According to rev-vdW-DF2, adsorbed SiHCl3 on the silicon-terminated (111) surface of CoSi2 already bearing 1.8 PF3 per square nanometer (1.12 nm² cell) has a net Bader charge of the adsorbate of -0.03 e, an adsorption-induced work function change of -0.33 eV and a top harmonic vibrational frequency of the adsorbed species of 2236 1/cm.
At the r2SCAN+rVV10 level, a surface Hf atom (bonded to 4 O, and to C of the adsorbate; 0.8 Å below the adsorbate-free surface's top heavy atom) beside reacted AlEt3 (split into C4H10Al (on Hf and O) and C2H5 (on Hf)) on clean (001)-oriented monoclinic HfO2 surface (coverage 0.95 per nm²) (remark: the surface is metastable, as it has a lower form; other products may be lower) shows a minimum bond distance r_min(Hf–O) of 1.93 Å, a longest Hf–O bond length of 2.24 Å and a bond length between surface Hf and adsorbate C of 2.26 Å.